Computed values

[r²SCAN] CuAu-ordered copper gallium sulfide: magnetic moment per atom = 0.00 μB per atom
[r²SCAN] orthorhombic SiTaV (Pnma): magnetic moment per atom = 0.00 μB per atom
[r²SCAN] orthorhombic O₈Sn₃Ti (Immm): magnetic moment per atom = 0.00 μB per atom
[HSE06] triclinic zinc pyrophosphate (Zn₂P₂O₇) (P1̄): magnetic moment per atom = 0.00 μB per atom
[r²SCAN] Gd2W3O12 (Pbcn) (remark: the magnetic order is undecided): magnetic moment per atom = 0.00 μB per atom
[rev-vdW-DF2] trigonal B₃N₃Sb₄Te₃ (P3): magnetic moment per atom = 0.00 μB per atom
[GGA-PBEsol] Bi2O3 (P-421c): magnetic moment per atom = 0.00 μB per atom
[r²SCAN] trigonal AlAs₂BrRb₂Zn (P3m1): magnetic moment per atom = 0.00 μB per atom
[r²SCAN] spinel In₂MnO₄: magnetic moment per atom = 0.00 μB per atom
[r²SCAN] delafossite CoCuO₂: magnetic moment per atom = 0.00 μB per atom
[r2SCAN+rVV10] rhombohedral Ge₃Ir₂Te₃ (R3̄): magnetic moment per atom = 0.00 μB per atom
[r²SCAN] rhombohedral AlInMgS₄ (R3m): magnetic moment per atom = 0.00 μB per atom
[r2SCAN+rVV10] ZnBe4Se5 (R3m): magnetic moment per atom = 0.00 μB per atom
[PBE0] cubic LuO₆PaRa₂ (Fm3̄m): magnetic moment per atom = 0.00 μB per atom
[r²SCAN] cubic CuLiO₈Ru₄ (F4̄3m): magnetic moment per atom = 0.43 μB per atom
[rev-vdW-DF2] rhombohedral CaS₂Tl₂ (R3̄m): magnetic moment per atom = 0.00 μB per atom
[r²SCAN] KSr3Ti2Ta2O12 (P4/mmm): magnetic moment per atom = 0.00 μB per atom
[r²SCAN] monoclinic PPtSi (P2₁/c): magnetic moment per atom = 0.00 μB per atom
[r²SCAN] perovskite calcium ruthenium trioxide: magnetic moment per atom = 0.40 μB per atom
[r²SCAN] monoclinic Ge₂Ir₂La₄Sn₃ (C2/m): magnetic moment per atom = 0.00 μB per atom
[r2SCAN+rVV10] monoclinic AlCuN₄Si₂ (Pc): magnetic moment per atom = 0.00 μB per atom
[LDA] cubic Be₂IrTi (Fm3̄m): magnetic moment per atom = 0.00 μB per atom
[r²SCAN] cubic GeRh₂ (Fm3̄m): magnetic moment per atom = 0.00 μB per atom
[r²SCAN] rhombohedral BiSbSc₂ (R3̄m): magnetic moment per atom = 0.00 μB per atom